Computed values

Hg$_3$W$_7$As$_2$S$_{12}$ (P$\bar{6}$, no. 174) / HSE06 hybrid DFT / theoretical electronic band gap 1.6 eV